DFT results

CdIn5S8 in F-43m by r²SCAN => magnetization M 0.00 μ_B/atom
N6 Ti3 W1 in Cmc2₁ by r²SCAN => magnetization M 0.00 μ_B/atom
KSmS2 in R-3m by r2SCAN+rVV10 (remark: 4f moments left out) => magnetization M 0.00 μ_B/atom
Cd2 O7 P2 in P1̄ by HSE => magnetization M 0.00 μ_B/atom